DFT results

- trifluoroacetylacetone (enol) adsorbed on α-cristobalite SiO2(101) with 2.4 OSiMe3 and 2.4 OH per nm², coverage 0.61 per nm², intact: rev-vdW-DF2//r²SCAN+rVV10 (remark: not checked against measurements; distant slab atoms move, so it may depend on the cell's size; one of several forms of this termination; at best metastable, as a reacted form is lower in r2SCAN+rVV10) adsorption energy (negative if bound) -0.64 eV
- HF adsorbed on the clean adatom–rest-atom reconstructed Si(111)-(2×2) surface, coverage 0.65 per nm², intact: HSE06-D3//r²SCAN+rVV10 (remark: the same calculation in r2SCAN+rVV10 missed its lab check; at best metastable, as a reacted form is lower in r2SCAN+rVV10) adsorption energy (negative if bound) -0.39 eV